DFT results

Within PBEsol, tetragonal AlAg$_2$Zn$_2$ (space group I4/mmm) is found to have a bulk modulus of 102 GPa.

Zr2MnZn3 (space group R-3m) was studied in optB86b-vdW, where its magnetic moment equals 0.00 μB/atom.

Within HSE06, rhombohedral AlAuS$_2$ (space group R$\bar{3}$m) (ε$_{biax}$ = -1% in the (0001) plane) is found to have a calculated band gap of 2.42 eV.

triclinic Ag$_8$Te$_3$Se (space group P1) was studied in PBEsol, where its calculated band gap equals 0.00 eV.

Within HSE03, tetragonal PtLaAs (space group I4$_1$md) is found to have a calculated band gap of 0.00 eV.

tetragonal WMo$_2$TaN$_2$ (space group P4mm) was studied in r2SCAN, where its volume equals 12.1 Å³/atom.

Within HSE06, rhombohedral PbLiSeI (space group R3m) is found to have a calculated band gap of 2.20 eV.

Within r2SCAN, Pd6Ge2Si (space group P-6) is found to have a volume of 14.8 Å³/atom.

K4H4TeSSe2 (space group Cm, No. 8) was studied in PBEsol (remark: without LO-TO splitting), where its highest zone-center phonon equals 2480 cm-1.

monoclinic Bi$_2$OSe$_2$ (space group C2/m) was studied in HISS, where its calculated band gap equals 1.65 eV.

Within HSE06, orthorhombic Ti$_2$Hf$_2$CN$_3$ (space group Pmmm) (in the unit cell of Hf$_2$Zr$_2$CN$_3$) is found to have a calculated band gap of 0.00 eV.

tetragonal Cu$_4$Hg (space group I4/m) (uniaxial [110] strain of +2%) was studied in PBEsol+D3, where its density of states within about 0.2 eV of the Fermi level equals 0.287 states/eV per atom.

rhombohedral HfSi$_5$C$_6$ (space group R3) was studied in GFN1-xTB (tight binding), where its volume equals 12.0 Å³/atom.

Within SOGGA11-X, tetragonal CuAg$_3$Cl$_4$ (space group I$\bar{4}$2m) is found to have a calculated band gap of 4.19 eV.

Within r2SCAN, orthorhombic PtMo$_3$Ti$_4$ (space group Pmmm) is found to have a formation energy of -0.36 eV/atom.

Within PBEsol, monoclinic Au$_6$P$_3$Te$_2$Se (space group Cm) (remark: doubtful) is found to have a lattice constant a of 7.362 Å.

Within HSE06, rhombohedral SrBa$_4$Te$_5$ (space group R$\bar{3}$m) (uniaxial [0001] strain of +3.6%, laterally clamped) is found to have a mean distance to the nearest neighbour of 3.519 Å, a shortest distance from Ba to its first shell of neighbours of 3.552 Å and a longest distance from Ba to its first shell of neighbours of 3.554 Å.

rhombohedral GaIn$_2$Y$_2$N$_5$ (space group R$\bar{3}$m) (ε$_{biax}$ = -0.75% in the (10$\bar{1}$0) plane) was studied in HSE06, where its volume equals 12.5 Å³/atom.

Within BLYP, tetragonal MgCsRbBr$_4$ (space group I4mm) is found to have a mean electronic relative permittivity of 2.886, a long-wavelength refractive index (mean over directions) of 1.699 and a birefringence (extraordinary less ordinary index) of -0.019.

monoclinic SnThRb$_2$S$_4$ (space group P2/m) was studied in MGGAC, where its electron effective mass equals 0.88 m_e.

Within SCAN+rVV10, fluorite-type CoSi$_2$ (space group Fm$\bar{3}$m) (ε$_{biax}$ = +2% in the (110) plane) is found to have a calculated band gap of 0.00 eV.

tetragonal AlCuCl$_4$ (space group I$\bar{4}$) was studied in r2SCAN, where its formation energy equals -1.39 eV/atom.

Within PBEsol, Cd4ZnS5 (space group I-4m2) is found to have a calculated smallest direct gap of 1.126 eV.

Fr2Li3I2Br3 (space group C2/m) was studied in HSE06, where its calculated band gap equals 5.00 eV.